According to GGA-PBEsol, AlVC2 [#186] has a calculated smallest valence-to-conduction band gap at the same k-point of 0.822 eV.